monoclinic HfO2 (space group P21/c), Al on Hf's site next to S on O's site, charge +3, on the O site with 3 Hf at 2.04 to 2.14 Å, atom: Hf with 6 O at 2.02 to 2.23 Å and 1 S at 2.68 Å, 2.3 Å from the defect
functional: r²SCAN
ground-state Bader charge of Hf: 2.58 e
defect-induced change in the Bader charge on hafnium: -0.07 e